Computed values

1. rhombohedral Bi3SbTe6 (R-3m), N_Te center, ordered alloy, 3-fold Bi-coordinated 6c site, mean host bond length 3.07 Å: DD-RSH-CAM (remark: a lower state may be missing; this method missed its lab check) most positive thermodynamically stable charge state 0.00 e, lower end of the stable charge-state range -1 e
2. the reaction Ni(tmeda)Cl2* + AlCl3* → Ni(tmeda)Cl* + AlCl4* on Al-terminated NiAl(100), tmeda: tetramethylethylenediamine: RPBE//rev-vdW-DF2 (remark: this method puts whole depositions too far uphill) ΔEr (each adsorbed species calculated separately) 0.11 eV